Computed values

Within HSE06, a •N≡Si2Ga dangling bond with an added F, near the interface of Si3N4 on polar-face Al0.25Ga0.75N (Al0.25Ga0.75N(0001) metal face/a-Si3N4 interface 1, 1.3 Å into the Si3N4) (remark: one site in one model; the site was built around H, so may be tight; a lower structure may be missing; the passivant also bonds to other atoms; not checked against measurements) is found to have an E_bind(F) (relative to the isolated atom, εF at the VBM of Al0.25Ga0.75N, positive if exothermic) of 0.41 eV.